Calculated properties

crystal, symmetry, case, functional, remark, result, experiment
LiGaS2, "R3m, #160", -, PBE, -, calculated widest gap in the density of states around E_F 0.703 eV; calculated electronic gap between occupied and empty levels 0.703 eV, LiGaS2 (Pna21): band gap 4.15 eV
In2GaAlP4, "R3m, #160", "neutral Ga-on-Al antisite defect (Ga_Al), 32-atom host supercell", mBJ, -, calculated widest gap in the density of states around E_F 1.760 eV; calculated electronic gap between occupied and empty levels 1.760 eV, "undoped Al0.25Ga0.25In0.5P (alloy, F-43m): band gap 2.25 eV (disordered alloy, at direct-indirect crossover composition)"
SrCa3F8, Pm-3m, "O substituting for F, 6.25% O", r2SCAN, -, calculated widest gap in the density of states around E_F 4.576 eV; calculated electronic gap between occupied and empty levels 1.930 eV, -
Bi2Al4O9, Pbam, -, HSE06, -, calculated widest gap in the density of states around E_F 4.065 eV; calculated electronic gap between occupied and empty levels 4.065 eV, -
ScInN2, "P2/m, #10", "C on the N site (C_N) (site 3 of 4), site fraction 1/12", r²SCAN0, "doubtful: the moment doesn't fit the electron count, so bands are partly filled on this k-mesh", calculated widest gap in the density of states around E_F 1.888 eV; calculated electronic gap between occupied and empty levels 0.000 eV; M_tot per cell 0.750 μB; maximum site-projected spin moment 0.256 μB, -
Sn2SSe3, "Pm, #6", "neutral Se self-interstitial (Se_i), 24-atom host supercell", HSE06@PBE, -, calculated widest gap in the density of states around E_F 0.968 eV; calculated electronic gap between occupied and empty levels 0.968 eV, -
Si3CO8, "C2, #5", -, PBE0@PBE, -, calculated widest gap in the density of states around E_F 8.659 eV; calculated electronic gap between occupied and empty levels 8.659 eV, -
beta-Ge3N4, -, "vanadium on the Ge site, site fraction 1/12", r2SCAN, -, calculated widest gap in the density of states around E_F 1.144 eV; calculated electronic gap between occupied and empty levels 0.639 eV, -
SnSiO4, P21, "N substituting for O (site 1 of 4), 1 in 16", BLYP, -, calculated widest gap in the density of states around E_F 1.182 eV; calculated electronic gap between occupied and empty levels 1.182 eV, -
TiSiC2, P3m1, "P substituting for C (site 8 of 8), 1 in 24", PBE, -, calculated widest gap in the density of states around E_F 0.312 eV; calculated electronic gap between occupied and empty levels 0.000 eV, -
BaSrTi2O6, P4mm, -, TPSS, -, calculated widest gap in the density of states around E_F 2.053 eV; calculated electronic gap between occupied and empty levels 2.053 eV, "Ba0.5Sr0.5TiO3 (alloy, Pm-3m): optical gap 3.96 eV (film)"
Al3PAs2, P3m1, "neutral Al vacancy (next to 3 As and 1 P), 24-atom cell", WC, -, calculated widest gap in the density of states around E_F 0.968 eV; calculated electronic gap between occupied and empty levels 0.000 eV, -